Computed values

Within r2SCAN+rVV10, the reaction Si2H6(g) → Si2H5* + H* (dissociative adsorption) at the two atoms of the upper terrace's last dimer (bare Si and bare Si) on clean Si(001)-2×1 with rebonded SB steps (4.73 nm² cell) (remark: the steps were kept buckled, though a level form with spins is lower in some methods) is found to have a r(Si-Si), bond formed, in the product geometry of 2.34 Å and a H-Si bond length of the newly formed bond in the product of 1.49 Å.